Within LDA on r2SCAN+rVV10 geometries, a freestanding (111)-oriented HfO₂ thin film 5 cation layers thick, cut from the ferroelectric orthorhombic Pca2_1 phase (polarization along the c axis, (1×2) surface cell, 1 O²⁻ added to the positive side and 1 removed from the negative side per 90 Å²) (remark: not checked against measurements) is found to have an energy change from the bare film (per pair of charges put on the faces, negative if favorable) of -0.960 eV and a vacuum level at the polarization's positive face minus that at its negative face of 0.36 eV.
a freestanding (111)-oriented ZrO₂ thin film 5 cation layers thick, cut from the ferroelectric orthorhombic Pca2_1 phase (peroxide-type oxygen adsorption on both sides, 1 O per side per 46 Å² cell, polar c-axis) was studied in r2SCAN on r2SCAN+rVV10 geometries (remark: not checked against measurements; includes the effect of the field from its faces' net charge; it may have no barrier to the lower form; only metastable), where its energy change from the bare film (per O added as a peroxide, taking up O2, negative if favorable) equals 0.196 eV.
Within LDA on r2SCAN+rVV10 geometries, a free-standing (112) film of 8 cation layers cut from tetragonal (P42/nmc) Hf0.5Zr0.5O2 (indexed on a 3.6 × 3.6 × 5.2 Å cell, Hf and Zr in alternate planes, with 1 NH3 taken up on each face per 37 Å² cell) (remark: not checked against measurements; it may have no barrier to the lower form; rough, as the bare film leaves this phase; only metastable) is found to have an energy change from the bare film (per NH3 taken up, negative if favorable) of -1.297 eV.